Compound	Symmetry	Functional	Calculated density [g/cm³]	Energy relative to the most stable decomposition products [meV/atom]	Cohesive energy (E_coh) [eV atom⁻¹]
Mn7(PO4)6	No. 2	r²SCAN	3.72	5	5.30
Mg4Nb6O19	I23	r2SCAN+rVV10	4.69	221	6.32